First-principles data

NaLi2Ga3S3Se3 (P31m) was studied in r²SCAN+D4 (remark: doubtful: it includes the strain energy of another functional's geometry), where its energy of mixing from LiGaSSe and NaGaSSe in the P3m1 structure equals 11.20 meV/atom.